DFT results

- Zr4N in Cmmm: r²SCAN lowest optical-branch frequency at the BZ center (negative for an imaginary mode) 42.45 1/cm
- Pd₅Co in P6̄2m, under biaxial strain of +0.75% in the (101̄0) plane: MEAM (force field) lowest optical-branch frequency at the BZ center (negative for an imaginary mode) 108.5 1/cm
- Ti2W3 in R-3m, +3% biaxial strain in the (0001) plane: SG4 lowest optical-branch frequency at the BZ center (negative for an imaginary mode) 138.1 1/cm
- SnLa₂CaO₆ in R3, in the unit cell of PbLa₂SnO₆: PBEsol lowest optical-branch frequency at the BZ center (negative for an imaginary mode) 105.0 1/cm, orientationally averaged electronic relative permittivity ε_r,∞ 4.386, polarization-averaged long-wavelength refractive index 2.094, Δn (n_e − n_o) -0.046
- Ge₅SSe₂Te₂ in Cm: PET-MAD-S 1.6 (machine-learned potential) lowest optical-branch frequency at the BZ center (negative for an imaginary mode) 44.18 1/cm
- Ni₂PdTiGe₂ in P4mm: r²SCAN lowest optical-branch frequency at the BZ center (negative for an imaginary mode) 82.14 1/cm
- NbCaP₂ in R3̄m: PBEsol lowest optical-branch frequency at the BZ center (negative for an imaginary mode) 156.9 1/cm
- lithium orthoniobate in I4/mmm: PBEsol lowest optical-branch frequency at the BZ center (negative for an imaginary mode) -133.8 1/cm